PBE0-D3(BJ)//ωB97X-D3(BJ) run on splitting of a free RhClBr molecule into neutral RhCl and Br fragments (remark: not checked against measurements) finished: bond dissociation energy (BDE) at 0 K = 2.73 eV
PBE0-D3(BJ)//ωB97X-D3(BJ) run on gas-phase dissociation PGMEA → CH3OCH2CH(CH3)OCO + CH3, parent molecule: 1-methoxy-2-propyl acetate (remark: not checked against measurements) finished: bond dissociation energy (BDE) at 0 K = 3.93 eV
PBE0-D3(BJ)//ωB97X-D3(BJ) run on the gas-phase dissociation ZnMeF → ZnF + CH3 (remark: not checked against measurements) finished: bond dissociation energy (BDE) at 0 K = 3.16 eV
ωB97M-V//ωB97X-D3(BJ) run on splitting of a free GaOI molecule into neutral GaI and O fragments (remark: not checked against measurements) finished: bond dissociation energy (BDE) at 0 K = 3.05 eV
ωB97M-V//ωB97X-D3(BJ) run on gas-phase dissociation GaH(OMe) → Ga(OMe) + H (remark: not checked against measurements) finished: bond dissociation energy (BDE) at 0 K = 0.99 eV
r²SCAN-D4//ωB97X-D3(BJ) run on the gas-phase dissociation Pt(CO)2 → Pt(CO) + CO (remark: not checked against measurements) finished: bond dissociation energy (BDE) at 0 K = 2.29 eV
r²SCAN-D4//ωB97X-D3(BJ) run on splitting of a free FeOBr2 molecule into neutral FeOBr and Br fragments (remark: not checked against measurements; the double hybrid and the other functionals disagree) finished: bond dissociation energy (BDE) at 0 K = 2.39 eV
ωB97M-V//ωB97X-D3(BJ) run on gas-phase dissociation Ru(EtCp)(dmpd) → Ru(EtCp) + dmpd, dmpd: 2,4-dimethylpentadienyl (remark: not checked against measurements) finished: bond dissociation energy (BDE) at 0 K = 5.16 eV